With DFT (r2SCAN), we obtain for orthorhombic MnAl<sub>6</sub> a stiffness matrix element C<sub>44</sub> of 77.6 GPa, a stiffness matrix element C<sub>55</sub> of 54.6 GPa and a stiffness matrix element C<sub>66</sub> of 75.5 GPa.

With r2SCAN+rVV10, we obtain for Sc(OH)I2·5H2O (space group P-1) a stiffness matrix element C<sub>45</sub> of 2.6 GPa, a stiffness matrix element C<sub>46</sub> of -3.3 GPa and a stiffness matrix element C<sub>56</sub> of -1.9 GPa.

Calculations on keutschite (AgCu<sub>2</sub>AsS<sub>4</sub>) with DFT (r2SCAN) yield a stiffness matrix element C<sub>11</sub> of 97.5 GPa, a stiffness matrix element C<sub>12</sub> of 66.2 GPa, a stiffness matrix element C<sub>13</sub> of 62.9 GPa, a stiffness matrix element C<sub>33</sub> of 89.1 GPa, a stiffness matrix element C<sub>44</sub> of 31.3 GPa and a stiffness matrix element C<sub>66</sub> of 41.2 GPa.

With DFT (r2SCAN), we obtain for La2CrAl3 (space group R-3m) a stiffness matrix element C<sub>11</sub> of 125 GPa, a stiffness matrix element C<sub>12</sub> of 25.7 GPa, a stiffness matrix element C<sub>13</sub> of 42.8 GPa, a stiffness matrix element C<sub>33</sub> of 128 GPa, a stiffness matrix element C<sub>44</sub> of 49.7 GPa and a stiffness matrix element C<sub>14</sub> of -0.1 GPa.

Calculations on La4YSc (space group Cmmm) with DFT (r2SCAN) yield a stiffness matrix element C<sub>11</sub> of 40.6 GPa, a stiffness matrix element C<sub>12</sub> of 22.6 GPa, a stiffness matrix element C<sub>13</sub> of 19.5 GPa, a stiffness matrix element C<sub>22</sub> of 45.7 GPa, a stiffness matrix element C<sub>23</sub> of 22.9 GPa and a stiffness matrix element C<sub>33</sub> of 40.0 GPa.

With r2SCAN+rVV10, we obtain for In<sub>2</sub>SnBi<sub>2</sub> (space group C2/m) a stiffness matrix element C<sub>11</sub> of 64.6 GPa, a stiffness matrix element C<sub>12</sub> of 44.5 GPa, a stiffness matrix element C<sub>13</sub> of 26.1 GPa, a stiffness matrix element C<sub>22</sub> of 62.2 GPa, a stiffness matrix element C<sub>23</sub> of 27.0 GPa and a stiffness matrix element C<sub>33</sub> of 98.1 GPa.

With r2SCAN+rVV10, we obtain for C<sub>7</sub>H<sub>3</sub>OClF<sub>2</sub> (space group P-1) a stiffness matrix element C<sub>24</sub> of 2.2 GPa, a stiffness matrix element C<sub>25</sub> of 0.2 GPa, a stiffness matrix element C<sub>26</sub> of 0.3 GPa, a stiffness matrix element C<sub>34</sub> of -7.3 GPa, a stiffness matrix element C<sub>35</sub> of -1.7 GPa and a stiffness matrix element C<sub>36</sub> of 0.4 GPa.

With DFT (r2SCAN), we obtain for Nb<sub>12</sub>GaSn<sub>3</sub> (space group Pmmm) a stiffness matrix element C<sub>44</sub> of 30.7 GPa, a stiffness matrix element C<sub>55</sub> of 28.2 GPa and a stiffness matrix element C<sub>66</sub> of 30.5 GPa.

With r2SCAN+U, we obtain for KLiMnO2 (space group C2/m) a stiffness matrix element C<sub>44</sub> of 11.6 GPa, a stiffness matrix element C<sub>55</sub> of 38.1 GPa, a stiffness matrix element C<sub>66</sub> of 28.9 GPa, a stiffness matrix element C<sub>15</sub> of -3.8 GPa, a stiffness matrix element C<sub>25</sub> of -2.0 GPa and a stiffness matrix element C<sub>35</sub> of -11.6 GPa.

Calculations on La<sub>8</sub>CoSn<sub>2</sub> (space group C2/m) with DFT (r2SCAN) yield a stiffness matrix element C<sub>46</sub> of 0.8 GPa.

With r2SCAN+rVV10, we obtain for RbSSe2Sn (space group P-1, No. 2) a stiffness matrix element C<sub>24</sub> of 5.2 GPa, a stiffness matrix element C<sub>25</sub> of -2.5 GPa, a stiffness matrix element C<sub>26</sub> of -2.8 GPa, a stiffness matrix element C<sub>34</sub> of -2.0 GPa, a stiffness matrix element C<sub>35</sub> of 3.3 GPa and a stiffness matrix element C<sub>36</sub> of 2.0 GPa.

Calculations on TaV<sub>2</sub>Te<sub>6</sub> (space group C2/m) with r2SCAN+rVV10 yield a stiffness matrix element C<sub>44</sub> of 25.1 GPa, a stiffness matrix element C<sub>55</sub> of 14.4 GPa, a stiffness matrix element C<sub>66</sub> of 29.8 GPa, a stiffness matrix element C<sub>15</sub> of 2.4 GPa, a stiffness matrix element C<sub>25</sub> of 4.1 GPa and a stiffness matrix element C<sub>35</sub> of 9.1 GPa.

Calculations on MgCrV(PO<sub>4</sub>)<sub>2</sub>F<sub>2</sub> (space group P-1) with r2SCAN+U yield a stiffness matrix element C<sub>45</sub> of 5.6 GPa, a stiffness matrix element C<sub>46</sub> of -11.6 GPa and a stiffness matrix element C<sub>56</sub> of 1.7 GPa.

With DFT (r2SCAN), we obtain for anti-rutile Ti<sub>2</sub>N a stiffness matrix element C<sub>11</sub> of 311 GPa, a stiffness matrix element C<sub>12</sub> of 212 GPa, a stiffness matrix element C<sub>13</sub> of 110 GPa, a stiffness matrix element C<sub>33</sub> of 464 GPa, a stiffness matrix element C<sub>44</sub> of 152 GPa and a stiffness matrix element C<sub>66</sub> of 157 GPa.

Calculations on MnFe2Zn6 (space group C2/m) with DFT (r2SCAN) yield a stiffness matrix element C<sub>11</sub> of 209 GPa, a stiffness matrix element C<sub>12</sub> of 34.3 GPa, a stiffness matrix element C<sub>13</sub> of 74.9 GPa, a stiffness matrix element C<sub>22</sub> of 215 GPa, a stiffness matrix element C<sub>23</sub> of 98.5 GPa and a stiffness matrix element C<sub>33</sub> of 155 GPa.

With DFT (r2SCAN), we obtain for Hf<sub>4</sub>Rh<sub>3</sub>Cu (space group I4/mmm) a stiffness matrix element C<sub>11</sub> of 239 GPa, a stiffness matrix element C<sub>12</sub> of 124 GPa, a stiffness matrix element C<sub>13</sub> of 139 GPa, a stiffness matrix element C<sub>33</sub> of 174 GPa, a stiffness matrix element C<sub>44</sub> of 55.2 GPa and a stiffness matrix element C<sub>66</sub> of 35.1 GPa.